Relaxed structures from a DFT study of interstitial O near the interface of amorphous HfO2 on amorphous In2O3

They can include metastable forms and reference structures, such as a clean host or a free molecule. Learned potentials proposed many of the starting structures, and made any amorphous part.

A periodic cell (Hf40In52O159, charge +1, net moment 1 μB), relaxed in HSE06:
251
Lattice="11 0 0 0 11 0 0 0 26.2338" pbc="T T T"
O 10.89 9.473 0.007
Hf 7.731 8.098 0.247
O 0.06 4.483 0.32
O 9.545 7.164 0.334
O 5.811 9.443 0.275
Hf 5.633 5.438 0.383
In 9.856 0.197 0.64
O 1.059 0.84 0.573
In 1.817 5.643 0.556
O 3.913 6.361 0.611
O 7.707 0.799 0.742
O 2.727 3.644 1.04
O 2.781 9.679 1.131
In 4.27 8.269 1.304
In 5.652 0.291 1.383
In 0.734 2.897 1.451
O 3.749 1.266 1.617
O 6.458 7.155 1.622
O 8.67 9.315 1.698
O 9.873 1.905 1.928
In 7.863 2.694 1.911
In 10.753 8.301 1.885
O 1.525 7.198 2.078
O 5.712 4.594 2.204
O 8.81 4.674 2.2
In 2.081 0.159 2.463
O 6.06 1.952 2.607
In 4.202 3.095 2.678
O 1.05 4.746 2.915
O 0.242 10.125 2.989
O 8.402 5.465 3.152
O 1.3 1.957 3.318
O 5.608 10.202 3.281
O 4.326 7.52 3.392
In 7.522 9.357 3.368
In 6.121 6.214 3.549
In 2.448 6.438 3.751
In 10.188 1.59 3.989
O 8.169 2.353 4.042
In 10.493 5.56 3.996
O 10.265 7.655 3.959
O 3.519 4.583 4.173
O 7.238 7.708 4.464
O 2.624 10.553 4.533
In 6.285 1.065 4.577
O 4.304 2.097 4.643
In 1.606 3.591 4.664
O 10.428 3.53 4.832
In 4.225 9.131 4.853
In 0.702 9.462 4.929
O 7.96 10.709 4.862
O 2.267 8.003 5.23
O 6.364 5.144 5.411
O 1.162 5.592 5.549
O 10.671 0.524 5.663
In 8.265 3.687 5.652
In 8.918 7.585 5.72
In 4.79 3.789 5.832
O 9.21 5.561 5.793
In 3.171 0.897 6.135
O 5.087 10.799 6.149
O 6.646 2.477 6.233
O 1.807 2.569 6.437
O 10.333 8.971 6.497
O 4.636 8.022 6.625
In 8.987 10.636 6.661
In 2.586 6.78 6.985
In 10.726 4.927 7.155
O 4.137 5.286 7.205
In 5.965 6.405 7.229
O 7.555 7.923 7.234
O 4.188 2.414 7.45
O 9.567 3.116 7.438
In 0.336 1.579 7.535
O 1.881 10.948 7.634
In 5.962 1.41 7.87
In 5.719 9.386 7.918
O 7.387 10.821 8.031
O 1.584 5.072 8.131
O 10.109 0.141 8.406
O 10.089 6.509 8.36
In 2.947 3.636 8.57
O 7.257 5.176 8.605
O 1.667 7.734 8.551
In 0.358 9.312 8.597
O 4.689 10.998 8.987
In 8.271 7.19 9.108
O 5.885 7.67 9.114
O 1.507 2.19 9.367
In 8.671 3.469 9.378
In 2.652 0.367 9.614
O 6.606 2.398 9.6
In 0.722 6.095 9.74
O 9.559 8.895 9.706
O 10.476 4.331 9.863
In 8.607 10.812 10.007
O 4.042 4.242 10.169
In 6.032 4.495 10.191
O 1.368 9.986 10.438
O 9.306 1.808 10.647
O 6.675 10.004 10.745
In 5.595 0.797 10.857
In 0.348 2.924 11.089
O 7.915 7.321 11.179
In 5.662 8.007 11.172
O 3.628 1.129 11.323
O 7.83 4.263 11.305
O 3.557 7.438 11.278
O 1.641 4.785 11.505
O 0.449 7.184 11.454
O 5.732 5.906 11.731
In 9.681 8.289 11.821
In 1.988 8.617 11.875
In 3.645 5.429 11.966
O 9.018 10.293 12.077
In 8.265 2.587 12.444
O 6.746 1.158 12.485
O 0.98 1.633 12.722
In 7.668 5.88 12.73
O 10.23 3.704 12.842
In 3.071 2.196 13.027
In 0.225 5.531 12.968
O 4.41 3.715 13.109
O 5.813 8.718 13.167
In 10.502 0.025 13.306
O 0.19 9.079 13.291
In 7.204 10.256 13.261
O 9.496 6.799 13.388
O 3.1 9.109 13.55
O 9.284 1.587 14.009
O 7.177 3.458 14.161
O 1.563 3.998 14.231
O 3.976 6.101 14.163
O 3.657 1.018 14.608
Hf 0.126 2.683 14.599
O 6.735 5.997 14.564
O 0.781 6.479 14.741
Hf 4.5 8.117 14.714
O 8.723 9.288 14.688
Hf 5.391 4.33 14.797
In 2.246 10.447 14.848
O 0.516 0.575 15.111
Hf 10.436 8.053 15.127
O 6.905 0.366 15.155
Hf 2.425 5.526 15.524
Hf 7.944 2.22 15.618
O 9.675 3.65 15.647
O 1.189 8.862 15.73
O 6.156 8.406 15.82
O 3.59 3.878 15.926
O 3.864 9.771 16.077
Hf 4.933 0.63 16.204
O 5.904 2.612 16.266
O 9.23 6.538 16.271
O 3.325 7.215 16.318
Hf 7.149 6.837 16.431
Hf 8.089 10.084 16.491
O 9.15 0.838 16.586
O 0.896 2.466 16.596
O 5.709 5.358 16.689
O 10.038 9.361 16.903
Hf 9.395 4.748 17.293
Hf 0.098 0.784 17.394
O 1.749 5.073 17.377
Hf 2.255 8.534 17.393
O 8.04 3.243 17.47
O 6.255 10.711 17.474
O 3.666 1.179 17.628
Hf 2.577 3.139 17.645
O 7.819 8.371 17.753
O 1.522 10.428 17.878
Hf 6.238 3.991 17.993
O 7.642 5.617 18.244
O 0.656 7.493 18.152
O 4.401 3.453 18.563
O 10.613 4.446 18.79
Hf 9.899 8.604 18.81
O 8.482 10.364 18.821
O 1.507 1.683 18.94
O 10.096 1.529 19.045
Hf 6.573 9.657 19.116
O 3.176 9.041 19.197
Hf 2.925 0.152 19.367
Hf 1.211 5.819 19.375
O 5.845 7.825 19.396
O 2.136 3.891 19.642
O 3.143 6.274 19.591
O 9.049 7.177 19.919
O 4.971 10.709 19.902
Hf 0.246 2.912 20.131
O 6.146 4.439 20.09
Hf 7.149 6.375 20.229
O 10.495 9.861 20.258
Hf 8.957 0.559 20.436
Hf 4.098 3.65 20.534
Hf 4.031 7.67 20.514
O 7.22 1.761 20.619
O 0.503 7.384 20.674
O 3.677 1.679 20.786
O 7.189 10.198 21.062
O 0.289 4.875 21.194
O 1.932 10.723 21.209
O 9.615 2.42 21.346
O 8.431 5.1 21.307
Hf 5.631 0.743 21.522
O 5.481 6.632 21.518
Hf 0.847 9.068 21.737
Hf 7.434 3.461 21.84
Hf 9.911 6.492 21.854
O 1.115 2.436 21.99
O 3.209 4.679 22.006
O 7.811 7.534 22.036
O 2.788 8.052 22.052
O 5.376 2.816 22.153
O 9.328 0.061 22.384
O 10.021 8.473 22.665
O 4.27 10.897 22.729
Hf 2.487 1.035 22.807
Hf 8.05 9.497 22.889
Hf 1.33 4.402 23.016
O 6.45 4.745 23.22
O 0.682 6.42 23.205
Hf 10.246 1.719 23.276
Hf 6.457 6.768 23.394
O 6.789 0.26 23.531
O 8.211 2.698 23.495
O 6.154 8.795 23.643
Hf 4.433 4.361 23.656
O 0.837 0.542 23.81
O 3 2.783 23.841
O 1.161 8.987 23.838
O 9.274 6.214 23.948
O 10.757 3.587 23.97
O 4.547 6.405 23.985
Hf 2.61 7.27 24.001
O 2.504 5.187 24.515
Hf 5.022 10.268 24.528
Hf 10.482 7.822 24.706
O 8.572 8.943 24.812
O 3.151 0.398 24.866
O 9.377 1.061 25.03
O 3.52 8.869 24.955
Hf 7.443 1.665 25.059
In 9.432 4.624 25.293
O 6.901 6.514 25.436
Hf 1.783 10.076 25.549
O 5.48 1.085 25.59
O 4.969 3.861 25.562
O 1.284 7.314 25.621
In 3.527 2.21 25.892
O 7.836 3.505 26.122

A periodic cell (Hf40In52O159, charge +1, net moment 1 μB), relaxed in HSE06:
251
Lattice="11 0 0 0 11 0 0 0 26.2338" pbc="T T T"
O 10.894 9.434 0.04
O 5.778 9.501 0.247
O 10.992 4.434 0.268
Hf 7.715 8.116 0.256
Hf 5.507 5.514 0.413
O 9.506 7.181 0.361
In 9.812 0.15 0.585
O 1.025 0.802 0.566
O 3.792 6.447 0.607
O 7.689 0.778 0.691
In 1.696 5.632 0.749
O 2.682 3.638 1.026
O 2.731 9.652 1.154
In 5.644 0.348 1.35
In 0.685 2.838 1.408
In 4.278 8.319 1.359
O 3.719 1.266 1.602
O 6.337 7.314 1.656
O 8.676 9.374 1.677
In 7.908 2.691 1.82
O 9.85 1.828 1.908
O 8.16 4.948 1.861
In 10.718 8.341 1.96
O 5.483 4.777 2.261
O 1.42 7.157 2.268
In 2.074 0.149 2.472
O 6.033 2.091 2.47
In 4.138 3.167 2.634
O 0.851 4.602 2.751
O 8.214 5.439 3.063
O 0.286 10.079 3.138
O 1.254 1.908 3.323
O 5.697 10.332 3.272
In 7.589 9.436 3.379
O 4.27 7.671 3.504
In 6.07 6.368 3.572
In 10.361 5.506 3.849
O 9.925 7.544 3.801
O 8.121 2.431 3.943
In 10.112 1.516 3.971
In 2.41 6.594 3.973
O 3.381 4.685 4.195
In 6.306 1.204 4.473
O 2.732 10.609 4.546
O 4.304 2.246 4.565
In 1.517 3.617 4.576
O 7.075 7.913 4.592
O 10.347 3.485 4.779
O 8.139 10.873 4.76
In 4.399 9.271 4.958
In 0.857 9.683 5.131
O 0.976 5.624 5.347
O 6.319 5.276 5.388
O 2.293 8.098 5.48
In 8.306 3.695 5.627
O 10.732 0.57 5.691
In 8.891 7.61 5.679
In 4.751 3.928 5.775
O 9.156 5.581 5.774
O 5.17 0.04 6.036
In 3.211 1.041 6.08
O 6.656 2.591 6.173
O 1.801 2.677 6.41
O 10.346 8.973 6.471
In 9.025 10.649 6.631
O 4.731 8.222 6.801
In 10.776 5.024 7.058
O 4.194 5.419 7.222
In 6.049 6.465 7.207
In 2.82 7.035 7.235
O 7.633 7.947 7.314
O 4.213 2.535 7.387
O 9.656 3.156 7.425
O 1.907 0.002 7.543
In 0.353 1.637 7.525
In 5.962 1.427 7.738
O 7.444 10.889 7.968
O 1.638 5.199 8.058
In 5.908 9.374 8.259
O 10.155 0.133 8.399
O 10.167 6.543 8.356
In 2.935 3.695 8.518
O 7.343 5.135 8.591
In 0.318 9.3 8.637
O 1.728 7.822 8.746
O 4.668 0.055 8.885
In 8.335 7.107 9.143
O 5.915 7.478 9.173
O 1.532 2.225 9.343
In 8.704 3.46 9.338
O 6.61 2.375 9.525
In 2.645 0.378 9.55
O 9.556 8.877 9.738
In 0.747 6.067 9.757
O 10.492 4.338 9.879
In 8.639 10.812 9.981
O 4.051 4.241 10.133
In 6.048 4.481 10.136
O 6.628 9.913 10.382
O 1.356 10.041 10.454
O 9.329 1.787 10.625
In 5.619 0.766 10.74
In 0.361 2.927 11.09
O 7.935 7.262 11.206
In 5.694 7.896 11.21
O 3.66 1.063 11.275
O 7.836 4.205 11.275
O 3.581 7.395 11.291
O 1.651 4.773 11.5
O 0.461 7.175 11.468
O 5.755 5.816 11.763
In 2.008 8.609 11.823
In 9.681 8.262 11.852
In 3.658 5.377 11.963
O 8.965 10.257 12.071
O 6.775 1.029 12.377
In 8.251 2.525 12.41
O 0.999 1.63 12.708
In 7.716 5.781 12.738
O 10.224 3.691 12.835
In 3.112 2.1 12.976
In 0.243 5.516 12.987
O 4.379 3.668 13.112
O 5.809 8.742 13.126
In 10.503 0.017 13.267
O 0.174 9.077 13.296
O 9.508 6.767 13.406
In 7.224 10.227 13.361
O 3.082 9.088 13.53
O 9.278 1.559 13.984
O 7.153 3.389 14.111
O 3.997 6.073 14.169
O 1.52 4.027 14.251
O 3.666 0.979 14.597
Hf 0.124 2.672 14.591
O 6.781 5.928 14.568
Hf 4.475 8.103 14.708
O 8.716 9.265 14.717
Hf 5.383 4.301 14.79
O 0.797 6.495 14.751
In 2.235 10.422 14.841
O 0.515 0.562 15.088
Hf 10.445 8.04 15.145
O 6.907 0.362 15.163
Hf 2.427 5.511 15.531
Hf 7.947 2.216 15.612
O 9.659 3.632 15.634
O 1.189 8.856 15.748
O 6.146 8.369 15.772
O 3.585 3.854 15.919
O 3.864 9.753 16.068
Hf 4.924 0.613 16.211
O 5.905 2.605 16.253
O 9.24 6.527 16.28
O 3.325 7.212 16.307
Hf 7.15 6.817 16.419
Hf 8.1 10.08 16.523
O 9.156 0.834 16.576
O 0.894 2.45 16.587
O 5.699 5.345 16.678
O 10.044 9.356 16.925
Hf 9.389 4.733 17.292
Hf 0.106 0.762 17.387
O 1.759 5.063 17.382
Hf 2.26 8.516 17.411
O 8.032 3.229 17.465
O 6.248 10.685 17.468
O 3.663 1.161 17.626
Hf 2.575 3.121 17.645
O 7.797 8.352 17.741
O 1.532 10.407 17.883
Hf 6.232 3.985 17.988
O 7.636 5.604 18.238
O 0.659 7.478 18.163
O 4.401 3.433 18.559
O 10.614 4.427 18.778
Hf 9.911 8.584 18.831
O 8.473 10.342 18.809
O 1.508 1.662 18.931
O 10.1 1.501 19.027
Hf 6.56 9.628 19.118
O 3.179 9.017 19.214
Hf 2.923 0.126 19.381
Hf 1.21 5.801 19.386
O 5.829 7.803 19.416
O 2.137 3.872 19.636
O 3.135 6.267 19.607
O 9.036 7.165 19.921
O 4.97 10.695 19.896
Hf 0.248 2.89 20.118
O 6.14 4.427 20.087
Hf 7.135 6.362 20.242
O 10.491 9.843 20.268
Hf 8.953 0.538 20.421
Hf 4.101 3.618 20.535
O 7.216 1.737 20.605
Hf 4.019 7.647 20.561
O 0.49 7.376 20.687
O 3.664 1.652 20.791
O 7.188 10.167 21.05
O 0.292 4.864 21.179
O 1.93 10.684 21.21
O 9.621 2.39 21.319
O 8.428 5.081 21.305
Hf 5.637 0.714 21.528
O 5.478 6.613 21.547
Hf 7.423 3.441 21.824
Hf 0.843 9.041 21.778
Hf 9.896 6.48 21.864
O 1.119 2.409 21.972
O 3.219 4.654 21.991
O 7.804 7.514 22.036
O 5.38 2.787 22.143
O 2.764 8.006 22.1
O 9.315 0.036 22.364
O 10.009 8.454 22.684
O 4.256 10.867 22.717
Hf 2.495 1.016 22.799
Hf 8.043 9.473 22.883
Hf 1.329 4.387 23.002
Hf 10.253 1.685 23.243
O 6.451 4.72 23.227
O 0.63 6.381 23.235
Hf 6.479 6.739 23.431
O 6.772 0.232 23.487
O 8.22 2.666 23.456
O 6.149 8.772 23.645
Hf 4.423 4.357 23.666
O 0.835 0.49 23.776
O 3.009 2.76 23.833
O 10.748 3.555 23.923
O 9.196 6.208 23.95
O 1.135 8.926 23.893
O 4.562 6.392 24.031
Hf 2.592 7.226 24.078
O 2.515 5.157 24.467
Hf 5.003 10.243 24.529
Hf 10.46 7.781 24.748
O 8.555 8.946 24.825
O 3.136 0.387 24.867
O 9.376 1.01 24.981
Hf 7.436 1.624 25.009
O 3.495 8.862 24.971
In 9.402 4.573 25.223
O 5.462 1.108 25.532
O 6.86 6.532 25.492
O 4.94 3.902 25.6
Hf 1.771 10.072 25.558
O 1.236 7.218 25.679
In 3.525 2.213 25.882
O 7.86 3.418 26.043

A periodic cell (Hf40In52O159), relaxed in HSE06:
251
Lattice="11 0 0 0 11 0 0 0 26.2338" pbc="T T T"
O 10.897 9.469 0.017
Hf 7.719 8.11 0.237
O 5.808 9.495 0.248
Hf 5.512 5.518 0.334
O 9.523 7.174 0.306
O 0.005 4.502 0.371
O 3.815 6.473 0.532
In 9.835 0.184 0.606
O 1.079 0.825 0.554
In 1.76 5.672 0.65
O 7.721 0.822 0.724
O 2.7 3.661 0.996
O 2.788 9.695 1.123
In 5.687 0.358 1.369
In 0.75 2.867 1.405
In 4.293 8.312 1.367
O 3.761 1.294 1.603
O 6.381 7.239 1.611
O 8.657 9.346 1.676
O 9.921 1.869 1.891
In 7.95 2.741 1.922
In 10.712 8.325 1.915
O 5.499 4.7 2.128
O 1.491 7.256 2.111
O 8.65 4.717 2.339
In 2.102 0.16 2.456
O 6.088 2.057 2.567
In 4.184 3.117 2.679
O 1.037 4.774 2.879
O 0.242 10.13 3.07
O 5.62 10.249 3.239
O 1.329 1.964 3.296
In 7.503 9.33 3.348
O 4.259 7.533 3.417
In 6.09 6.199 3.538
O 7.89 4.974 3.561
In 10.216 5.395 3.669
O 9.985 7.455 3.741
In 2.335 6.474 3.814
In 10.239 1.509 3.953
O 8.218 2.13 4.028
O 3.478 4.58 4.181
In 6.322 1.063 4.541
O 7.087 7.752 4.497
O 2.683 10.594 4.519
O 4.348 2.099 4.633
In 1.559 3.634 4.645
O 10.394 3.504 4.734
In 4.243 9.121 4.874
O 7.924 10.604 4.91
In 0.786 9.619 5.046
O 2.238 8.072 5.28
In 8.213 3.727 5.441
O 6.259 5.21 5.489
O 1.229 5.611 5.562
In 8.869 7.541 5.617
O 10.703 0.506 5.68
In 4.748 3.813 5.832
O 9.23 5.543 5.758
In 3.205 0.934 6.123
O 6.67 2.513 6.188
O 5.108 10.797 6.152
O 1.811 2.57 6.399
O 10.318 8.912 6.42
O 4.608 8.026 6.659
In 8.995 10.576 6.656
In 2.569 6.772 6.995
In 10.736 4.963 7.057
In 5.947 6.417 7.247
O 7.574 7.927 7.212
O 4.101 5.279 7.276
In 0.334 1.613 7.538
O 4.203 2.421 7.451
O 9.677 3.121 7.464
O 1.894 10.948 7.602
In 6.004 1.436 7.831
In 5.738 9.403 7.893
O 7.407 10.832 8.045
O 1.539 5.038 8.153
O 10.135 0.11 8.385
O 10.077 6.465 8.365
In 2.964 3.663 8.57
O 7.266 5.184 8.63
O 1.652 7.722 8.564
In 0.371 9.311 8.6
O 4.715 0.018 8.975
In 8.277 7.193 9.084
O 5.911 7.698 9.11
O 1.522 2.192 9.367
In 8.71 3.506 9.35
In 2.676 0.374 9.588
O 6.632 2.4 9.58
In 0.685 6.079 9.733
O 9.572 8.889 9.702
O 10.441 4.375 10.028
In 8.626 10.817 9.994
O 4.059 4.204 10.194
In 6.046 4.479 10.194
O 1.396 9.992 10.426
O 9.325 1.809 10.629
In 5.612 0.816 10.831
O 6.688 10.012 10.778
In 0.367 2.903 11.099
O 7.926 7.323 11.172
In 5.678 8.009 11.165
O 3.641 1.119 11.319
O 7.828 4.254 11.32
O 3.577 7.436 11.269
O 1.672 4.762 11.537
O 0.469 7.179 11.452
O 5.741 5.908 11.724
In 9.693 8.281 11.812
In 2.006 8.612 11.854
In 3.661 5.425 11.964
O 9.037 10.29 12.066
In 8.29 2.582 12.435
O 6.753 1.174 12.473
O 0.992 1.613 12.729
In 7.677 5.88 12.717
O 10.245 3.684 12.877
In 3.085 2.191 13.018
In 0.232 5.516 12.951
O 4.43 3.703 13.115
O 5.824 8.709 13.168
In 7.204 10.261 13.223
In 10.504 0.007 13.319
O 0.204 9.068 13.288
O 9.508 6.791 13.38
O 3.109 9.095 13.542
O 9.289 1.569 14.009
O 7.193 3.446 14.17
O 1.585 3.972 14.243
O 3.986 6.093 14.158
O 3.663 1.007 14.602
Hf 0.139 2.67 14.599
O 6.746 5.986 14.558
O 0.789 6.46 14.732
Hf 4.511 8.107 14.705
O 8.738 9.281 14.672
Hf 5.409 4.316 14.794
In 2.254 10.433 14.838
O 6.911 0.351 15.141
O 0.525 0.558 15.118
Hf 10.448 8.038 15.117
Hf 2.436 5.513 15.516
Hf 7.953 2.203 15.615
O 9.687 3.627 15.656
O 1.201 8.845 15.726
O 6.167 8.395 15.815
O 3.607 3.869 15.927
O 3.873 9.758 16.071
Hf 4.94 0.62 16.195
O 5.913 2.596 16.265
O 9.238 6.523 16.261
O 3.338 7.203 16.316
Hf 7.159 6.825 16.425
Hf 8.095 10.065 16.475
O 9.158 0.817 16.581
O 0.909 2.452 16.599
O 5.72 5.346 16.685
O 10.043 9.338 16.893
Hf 9.4 4.736 17.288
Hf 0.109 0.77 17.389
O 1.759 5.063 17.369
Hf 2.269 8.521 17.39
O 8.046 3.229 17.47
O 6.264 10.702 17.464
O 3.673 1.163 17.622
Hf 2.587 3.129 17.638
O 7.822 8.359 17.746
O 1.529 10.413 17.876
Hf 6.248 3.981 17.99
O 0.667 7.483 18.145
O 7.65 5.608 18.239
O 4.413 3.433 18.556
O 10.623 4.439 18.779
Hf 9.913 8.598 18.808
O 8.493 10.352 18.811
O 1.517 1.669 18.94
O 10.104 1.524 19.031
Hf 6.581 9.65 19.107
O 3.185 9.033 19.197
Hf 2.934 0.14 19.368
Hf 1.219 5.813 19.369
O 5.847 7.821 19.397
O 2.147 3.883 19.628
O 3.147 6.278 19.581
O 9.053 7.175 19.909
O 4.982 10.702 19.899
Hf 0.257 2.906 20.12
O 6.149 4.439 20.081
Hf 7.151 6.375 20.227
O 10.506 9.859 20.251
Hf 8.965 0.555 20.423
Hf 4.108 3.632 20.525
Hf 4.033 7.663 20.527
O 7.226 1.756 20.599
O 0.506 7.386 20.664
O 3.676 1.668 20.784
O 7.202 10.194 21.047
O 0.298 4.875 21.175
O 1.938 10.71 21.206
O 9.621 2.422 21.326
O 8.441 5.098 21.292
Hf 5.647 0.731 21.528
O 5.486 6.629 21.523
Hf 0.855 9.059 21.746
Hf 7.445 3.456 21.821
Hf 9.913 6.495 21.847
O 1.115 2.433 21.98
O 3.217 4.677 21.975
O 7.815 7.537 22.019
O 5.388 2.809 22.136
O 2.787 8.031 22.066
O 9.336 0.064 22.367
O 10.02 8.477 22.656
O 4.27 10.892 22.718
Hf 2.5 1.034 22.8
Hf 8.052 9.505 22.881
Hf 1.333 4.407 23.004
O 6.463 4.742 23.198
O 0.665 6.415 23.197
Hf 10.254 1.726 23.262
Hf 6.487 6.763 23.399
O 6.786 0.261 23.498
O 8.224 2.688 23.464
Hf 4.439 4.367 23.628
O 6.159 8.793 23.633
O 0.845 0.541 23.8
O 3.013 2.784 23.815
O 1.153 8.978 23.849
O 9.245 6.224 23.929
O 10.765 3.594 23.975
O 4.577 6.401 24.013
Hf 2.613 7.263 24.036
O 2.519 5.184 24.469
Hf 5.029 10.27 24.532
Hf 10.473 7.825 24.707
O 8.568 8.964 24.807
O 3.161 0.414 24.859
O 3.511 8.891 24.932
O 9.383 1.046 24.998
Hf 7.455 1.689 25.054
In 9.424 4.653 25.298
O 6.901 6.523 25.44
O 4.964 3.885 25.535
Hf 1.788 10.097 25.545
O 5.491 1.116 25.558
O 1.252 7.273 25.617
In 3.547 2.231 25.876
O 7.881 3.48 26.087

A periodic cell (Hf40In52O159, charge -1, net moment 1 μB), relaxed in HSE06:
251
Lattice="11 0 0 0 11 0 0 0 26.2338" pbc="T T T"
O 10.89 9.516 0.024
O 5.881 9.486 0.15
Hf 5.378 5.615 0.175
O 9.523 7.18 0.23
Hf 7.7 8.171 0.184
O 0.047 4.576 0.334
O 1.12 0.863 0.537
In 9.916 0.295 0.571
O 3.754 6.61 0.604
O 7.806 0.803 0.684
In 1.741 5.776 0.684
O 2.739 3.724 0.953
O 2.809 9.719 1.111
In 5.772 0.335 1.32
In 0.821 2.938 1.358
O 3.824 1.326 1.597
O 6.369 7.277 1.624
In 4.362 8.401 1.573
O 8.57 9.232 1.729
O 9.968 2.02 1.819
O 5.584 4.612 1.871
In 10.595 8.395 1.944
In 7.996 2.879 1.951
O 1.352 7.331 2.111
In 2.147 0.186 2.445
O 8.465 4.853 2.527
O 6.19 1.973 2.551
In 4.328 3.098 2.682
O 1.009 4.825 2.877
O 5.465 9.997 2.982
O 0.148 10.292 3.055
O 1.383 2.002 3.248
In 6.711 5.794 3.205
In 7.285 9.032 3.322
O 4.046 7.585 3.497
In 10.134 5.374 3.592
In 2.226 6.552 3.803
O 10.008 7.495 3.81
In 10.331 1.488 3.857
O 8.332 2.089 3.99
O 3.492 4.463 4.114
In 6.466 1.034 4.507
O 6.467 4.189 4.53
O 7.108 7.37 4.456
O 2.579 10.645 4.53
In 1.596 3.634 4.613
O 4.54 1.982 4.691
O 10.475 3.464 4.808
O 7.756 10.368 4.821
In 4.048 9.07 4.951
In 0.63 9.683 5.041
O 2.054 8.152 5.341
O 1.305 5.62 5.534
In 8.297 3.496 5.629
O 9.169 5.487 5.56
O 10.623 0.579 5.689
In 4.767 3.845 5.746
In 8.857 7.53 5.69
In 3.246 0.926 6.134
O 4.975 10.601 6.182
O 7.378 1.688 6.388
O 1.886 2.599 6.423
O 10.148 9.051 6.447
In 8.778 10.822 6.602
O 6.63 4.498 6.693
O 4.482 7.914 6.732
In 10.744 4.985 6.878
In 2.532 6.815 6.989
O 4.025 5.268 7.152
O 7.45 7.799 7.202
O 4.323 2.431 7.402
In 5.867 6.353 7.442
In 0.32 1.658 7.514
O 9.725 3.224 7.542
O 1.835 10.996 7.634
In 6.048 1.416 7.94
In 5.593 9.377 7.91
O 1.482 5.069 8.133
O 9.958 6.43 8.198
O 7.324 10.654 8.198
O 10.031 0.212 8.364
In 2.968 3.693 8.46
O 1.537 7.799 8.501
In 0.307 9.446 8.511
O 7.325 5.242 8.942
O 4.65 0.037 9.035
In 8.236 7.256 9.094
O 5.847 7.715 9.16
O 1.504 2.261 9.348
In 8.785 3.693 9.436
In 2.626 0.435 9.638
In 0.555 6.216 9.58
O 6.568 2.358 9.712
O 9.579 8.889 9.684
In 8.595 10.847 9.99
O 4.037 4.34 10.083
In 6.028 4.379 10.346
O 10.454 4.563 10.257
O 1.348 10.021 10.422
O 9.345 1.905 10.621
In 5.532 0.818 10.935
O 6.615 10.013 10.925
In 0.394 2.923 11.115
O 7.923 7.383 11.196
In 5.651 8.023 11.214
O 3.558 7.45 11.257
O 3.568 1.208 11.378
O 7.83 4.258 11.442
O 0.497 7.149 11.41
O 1.758 4.593 11.722
O 5.733 5.929 11.766
In 9.72 8.298 11.789
In 1.994 8.633 11.83
In 3.657 5.445 11.95
O 9.051 10.317 12.027
O 6.763 1.182 12.517
In 8.312 2.566 12.472
O 0.945 1.577 12.733
In 7.679 5.933 12.73
O 10.262 3.668 12.945
In 0.214 5.505 12.871
In 3.009 2.323 13.095
O 4.512 3.708 13.082
O 5.831 8.669 13.23
In 7.204 10.245 13.201
In 10.518 0.004 13.297
O 0.206 9.056 13.258
O 9.531 6.806 13.363
O 3.111 9.09 13.526
O 9.281 1.531 14.034
O 7.21 3.428 14.223
O 3.985 6.084 14.16
O 1.67 3.824 14.3
O 3.656 1.021 14.603
Hf 0.13 2.635 14.62
O 6.765 5.979 14.571
O 0.792 6.386 14.691
Hf 4.502 8.094 14.721
O 8.739 9.252 14.654
Hf 5.433 4.307 14.789
In 2.259 10.431 14.818
O 6.91 0.321 15.146
O 0.52 0.526 15.131
Hf 10.453 7.999 15.095
Hf 2.445 5.48 15.502
Hf 7.951 2.173 15.641
O 9.691 3.596 15.686
O 1.211 8.805 15.694
O 3.647 3.859 15.935
O 6.148 8.367 15.854
O 3.859 9.742 16.066
Hf 4.94 0.614 16.182
O 5.92 2.561 16.292
O 9.249 6.504 16.253
O 3.334 7.169 16.326
Hf 7.163 6.807 16.434
Hf 8.097 10.037 16.461
O 9.16 0.783 16.591
O 0.906 2.423 16.622
O 5.732 5.331 16.691
O 10.046 9.303 16.869
Hf 9.403 4.722 17.295
Hf 0.111 0.744 17.391
O 1.763 5.037 17.353
Hf 2.272 8.508 17.375
O 8.052 3.209 17.495
O 6.261 10.683 17.458
O 3.672 1.143 17.616
Hf 2.596 3.106 17.627
O 7.831 8.342 17.749
O 1.532 10.391 17.866
Hf 6.254 3.965 17.994
O 0.676 7.464 18.133
O 7.659 5.597 18.24
O 4.421 3.409 18.549
O 10.633 4.437 18.777
Hf 9.92 8.586 18.789
O 8.5 10.339 18.794
O 1.524 1.645 18.949
O 10.11 1.526 19.018
Hf 6.585 9.639 19.096
O 3.181 9.01 19.195
Hf 2.939 0.123 19.366
Hf 1.232 5.806 19.36
O 5.848 7.809 19.4
O 2.151 3.87 19.608
O 3.165 6.257 19.573
O 9.072 7.155 19.883
O 4.982 10.682 19.895
Hf 0.267 2.902 20.107
O 6.143 4.449 20.073
Hf 7.156 6.375 20.221
O 10.521 9.855 20.219
Hf 8.962 0.564 20.396
Hf 4.107 3.623 20.508
Hf 4.041 7.645 20.527
O 7.222 1.759 20.561
O 0.527 7.382 20.656
O 3.683 1.661 20.768
O 7.211 10.205 21.021
O 0.317 4.883 21.164
O 1.948 10.71 21.202
O 9.612 2.445 21.294
O 8.448 5.1 21.275
Hf 5.651 0.731 21.516
O 5.489 6.629 21.555
Hf 0.861 9.064 21.727
Hf 7.46 3.45 21.795
Hf 9.916 6.501 21.828
O 3.218 4.689 21.942
O 1.112 2.44 21.97
O 7.826 7.555 21.968
O 5.392 2.813 22.113
O 2.795 8.01 22.065
O 9.354 0.08 22.329
O 10.025 8.491 22.623
O 4.275 10.9 22.704
Hf 2.507 1.042 22.805
Hf 8.06 9.527 22.85
Hf 1.332 4.424 22.999
Hf 10.263 1.755 23.232
O 6.488 4.739 23.168
O 0.617 6.417 23.22
O 8.224 2.674 23.429
Hf 6.576 6.748 23.4
O 6.796 0.259 23.462
Hf 4.455 4.372 23.576
O 6.184 8.777 23.603
O 0.852 0.567 23.793
O 3.014 2.802 23.791
O 1.158 9.002 23.822
O 9.164 6.258 23.879
O 10.751 3.63 23.957
Hf 2.637 7.291 24.039
O 4.661 6.377 24.141
O 2.548 5.224 24.416
Hf 5.059 10.268 24.514
Hf 10.472 7.855 24.684
O 8.592 9.002 24.769
O 3.18 0.429 24.86
O 9.416 1.065 24.948
O 3.527 8.921 24.878
Hf 7.492 1.711 25.059
In 9.433 4.737 25.313
O 5.529 1.122 25.543
O 4.968 3.885 25.462
O 6.928 6.526 25.452
O 1.276 7.344 25.591
Hf 1.813 10.092 25.55
In 3.576 2.251 25.871
O 7.959 3.471 26.075
